Computed values

compound  symmetry  theory  electron mass (along b) [m_e]  electron mass (at 2° from a) [m_e]  electron mass (at 2° from the normal to the ab plane) [m_e]
MnB12H12  C2/m  r2SCAN+rVV10  3.3  5.1  14